Calculated properties

Be4TeO7 [No. 216] / DFT (r2SCAN) / modulus of rigidity (G) 122 GPa / Young's modulus of elasticity 305 GPa
Cd3Zr8Mg2Na2N4 [No. 156] / DFT (r2SCAN) / E_f -0.87 eV per atom
Au3CuPd [No. 8] / DFT (r2SCAN) / cell volume per atom 15.9 Å3/atom
IrRb8Si45 [No. 115] / DFT (r2SCAN) / incompressibility 77 GPa
geikielite (TiMgO3) / DFT (r2SCAN) / theoretical VBM–CBM gap 4.06 eV [experiment: band gap 3.7 eV (geikielite)]
K2TiO4 [No. 15] / hybrid DFT (HSE06) / theoretical VBM–CBM gap 5.05 eV
ZrNbO4 [C2/m], neutral Zr vacancy / DFT (r2SCAN) / net magnetic moment of the vacancy supercell relative to the pristine supercell 0.00 μ_B
InPt4Ge3 [No. 36], (110) face / DFT (r2SCAN) / surface formation energy 1.12 J/m^2
Ti11NiO24 [No. 47] / DFT (r2SCAN) / total magnetic moment per atom 0.00 μ_B/atom
SiAs [No. 194] / DFT (r2SCAN) / total magnetic moment per atom 0.00 μ_B/atom
Lu16O23 [No. 1] / hybrid DFT (HSE06) / theoretical direct band gap 2.18 eV
Li3Na3Sb2 [No. 164] / r2SCAN+rVV10 / mass density 2.89 g cm⁻³ / energy relative to competing phases 14 meV per atom / cohesive energy Ec 2.38 eV per atom